{"formula": "tetragonal MnSrAs2", "sg": "I4/mmm", "case": "at 1.5 GPa", "xc": "GAM", "net spin moment [μ_B/atom]": 0.00}
{"formula": "tetragonal MnMo2", "sg": "I4/mmm", "case": "on the lattice of Nb2Mn", "xc": "DFT (LDA)", "net spin moment [μ_B/atom]": 0.34}
{"formula": "monoclinic FeCrNa6Si2C2O14", "sg": "Pm", "xc": "DFT-PBEsol", "remark": "not the ground state", "net spin moment [μ_B/atom]": 0.31}
{"formula": "tetragonal Co4Ta", "sg": "I4/m", "xc": "DFT-PBEsol", "remark": "doubtful: it relaxed to a cell whose proportions differ from the given one's by over 8%", "net spin moment [μ_B/atom]": 0.66}
{"formula": "trigonal IrRbSbO6", "sg": "P312", "case": "+5.4% shear strain between [11-20] and [0001]", "xc": "DFT-r2SCAN", "net spin moment [μ_B/atom]": 0.33}
{"formula": "monoclinic MnBa2B2O6", "sg": "C2/m", "case": "spins ferromagnetic", "xc": "DFT-r2SCAN", "net spin moment [μ_B/atom]": 0.45}
{"formula": "cubic ZnFe3", "sg": "Fm-3m", "xc": "DFT-r2SCAN", "net spin moment [μ_B/atom]": 1.97}
{"formula": "trigonal Mn2GeI6", "sg": "P-31m", "xc": "DFT (LDA)", "net spin moment [μ_B/atom]": 1.11}
{"formula": "tetragonal Pd9CoMn2", "sg": "P4/mmm", "xc": "DFT-r2SCAN", "net spin moment [μ_B/atom]": 1.07}
{"formula": "MnFe3B4", "sg": "C2/m", "xc": "DFT-PBEsol", "net spin moment [μ_B/atom]": 0.65}
{"formula": "triclinic Pt2NiFe", "sg": "P-1", "xc": "HSEsol", "net spin moment [μ_B/atom]": 1.29}
{"formula": "cubic CoCr3", "sg": "Pm-3n", "case": "+1.6% uniaxial strain along [001]", "xc": "DFT-r2SCAN", "net spin moment [μ_B/atom]": 0.69}
{"formula": "B2 AuTi", "xc": "r2SCAN+SOC", "remark": "doubtful", "net spin moment [μ_B/atom]": 0.54}
{"formula": "tetragonal MnCsOSe", "sg": "P4/nmm", "xc": "BEEF-vdW", "remark": "not the ground state", "net spin moment [μ_B/atom]": 1.00}
{"formula": "monoclinic Ag2Au6Mn", "sg": "C2/m", "xc": "DFT-HSE06", "net spin moment [μ_B/atom]": 0.51}
{"formula": "hexagonal ReMoSe4", "sg": "P-6m2", "xc": "rev-vdW-DF2", "net spin moment [μ_B/atom]": 0.06}
{"formula": "Fe2P2O7", "sg": "C2/m", "case": "+1% uniaxial strain along [010]", "xc": "PBEsol+U+SOC", "net spin moment [μ_B/atom]": 0.73}
{"formula": "MnFeCo2Ni4", "sg": "Pmm2", "case": "-1.5% biaxial strain in the (001) plane", "xc": "DFT-r2SCAN", "net spin moment [μ_B/atom]": 1.59}
{"formula": "orthorhombic RuCr3Mo2Mn2", "sg": "Pmmm", "case": "at 3 GPa", "xc": "BEEF-vdW", "remark": "doubtful", "net spin moment [μ_B/atom]": 0.41}
{"formula": "orthorhombic Pd3CrAs2", "sg": "Ibam", "xc": "DFT-r2SCAN", "net spin moment [μ_B/atom]": 0.38}
{"formula": "cubic Ga4Ni4Ru3FeMn4", "sg": "P-43m", "case": "+1.5% uniaxial strain along [111], other dimensions held", "xc": "DFT-PBEsol", "net spin moment [μ_B/atom]": 1.00}
{"formula": "cubic Co2Pu", "sg": "Fd-3m", "xc": "DFT-PBEsol", "remark": "doubtful", "net spin moment [μ_B/atom]": 1.08}
{"formula": "tetragonal InNi2U2", "sg": "P4/mbm", "case": "+2.4% biaxial strain in the (001) plane", "xc": "DFT-r2SCAN", "net spin moment [μ_B/atom]": 0.67}
{"formula": "hexagonal Co3U2Si", "sg": "P63/mmc", "xc": "LDA (VWN)", "net spin moment [μ_B/atom]": 0.00}
{"formula": "rhombohedral Al3Cu3Co", "sg": "R3m", "xc": "HISS", "net spin moment [μ_B/atom]": 0.26}
{"formula": "monoclinic CeK3As2S8", "sg": "P21/c", "xc": "HSEsol", "net spin moment [μ_B/atom]": 0.07}
{"formula": "orthorhombic FeUSe3", "sg": "Cmcm", "xc": "DFT-PBEsol", "remark": "doubtful", "net spin moment [μ_B/atom]": 0.70}
{"formula": "trigonal W2TiCr2N5", "sg": "P3m1", "case": "+1% biaxial strain in the (0001) plane", "xc": "DFT-r2SCAN", "net spin moment [μ_B/atom]": 0.26}
{"formula": "CrSnS2", "sg": "R-3m", "case": "spins up-up-down", "xc": "WC", "net spin moment [μ_B/atom]": 0.24}
{"formula": "hexagonal AlMn6Ge", "sg": "P-6m2", "xc": "r2SCAN+rVV10", "remark": "not the ground state", "net spin moment [μ_B/atom]": 2.51}
{"formula": "CoP2O6", "sg": "P-31m", "xc": "LAK", "remark": "not the ground state", "net spin moment [μ_B/atom]": 0.33}
{"formula": "MnCo3Pt2Ni2", "sg": "P-4m2", "case": "at 4 GPa", "xc": "DFT-PBEsol", "net spin moment [μ_B/atom]": 1.28}